[r²SCAN] Ca2Pt3Zn [R-3m], neutral Zn vacancy, 24-atom cell: mean radial shift ⟨Δr⟩ of the defect's first neighbours (negative if inward) = 0.024 Å, maximum atomic displacement in the host lattice = 0.074 Å
[r²SCAN] La6AsP2Te3 [P-1], neutral Te vacancy (site 1 of 2), 36-atom cell: mean radial shift ⟨Δr⟩ of the defect's first neighbours (negative if inward) = -0.002 Å, maximum atomic displacement in the host lattice = 0.041 Å
[PBEsol] Fe9HfSc2 [R-3m, #166], neutral Fe-site vacancy (site 2 of 3), cell size N_atoms = 36: mean radial shift ⟨Δr⟩ of the defect's first neighbours (negative if inward) = -0.096 Å, maximum atomic displacement in the host lattice = 0.135 Å
[r²SCAN] Ga6NP5 [P3m1, #156], neutral P-site vacancy (site 5 of 5), cell size N_atoms = 48: mean radial shift ⟨Δr⟩ of the defect's first neighbours (negative if inward) = -0.106 Å, maximum atomic displacement in the host lattice = 0.221 Å
[r²SCAN] TiAl3 [P63/mmc], neutral Ti-on-Al antisite, 48-atom cell: mean radial shift ⟨Δr⟩ of the defect's first neighbours (negative if inward) = -0.005 Å, maximum atomic displacement in the host lattice = 0.088 Å
[r²SCAN] Zn2Cd3BeTe6 [P1, #1], neutral Te-site vacancy (site 4 of 6), cell size N_atoms = 24: mean radial shift ⟨Δr⟩ of the defect's first neighbours (negative if inward) = -0.108 Å, maximum atomic displacement in the host lattice = 0.837 Å
[r²SCAN] Al4Pd2RhLa [R-3m, #166], neutral Pd-on-Rh antisite, cell size N_atoms = 32: mean radial shift ⟨Δr⟩ of the defect's first neighbours (negative if inward) = 0.025 Å, maximum atomic displacement in the host lattice = 0.029 Å
[r²SCAN] Rh5Mo3 [Amm2, #38], neutral Mo-site vacancy (site 3 of 3), cell size N_atoms = 32: mean radial shift ⟨Δr⟩ of the defect's first neighbours (negative if inward) = -0.022 Å, maximum atomic displacement in the host lattice = 0.126 Å